Pd5P in C2/m | r²SCAN | magnetic moment 0.00 μB per atom
Zn4CdTe5 in I-4 | HSE | magnetic moment 0.00 μB per atom
Sn2O3 (ditin trioxide) in P2_1/c | HSEsol | magnetic moment 0.00 μB per atom
TiY2N3 in I4/mmm | r²SCAN | magnetic moment 0.00 μB per atom
PtTh2As2 in P6_3/mmc | rev-vdW-DF2 | magnetic moment 0.00 μB per atom
Pb4KS5 in I4/m | r2SCAN+rVV10 | magnetic moment 0.00 μB per atom
YRbAs4O12 in C2/c | r2SCAN+rVV10 | magnetic moment 0.00 μB per atom
La5Pb3P in P63/mcm | r²SCAN | magnetic moment 0.00 μB per atom
AgPb4 in Ccce | r²SCAN | magnetic moment 0.00 μB per atom
HgYCsSe3 in Cmcm | r2SCAN+rVV10 | magnetic moment 0.00 μB per atom
NiYGe3 in Cmmm | r²SCAN | magnetic moment 0.00 μB per atom
LiMnTiO4 in P4322 | r2SCAN+U | magnetic moment 0.00 μB per atom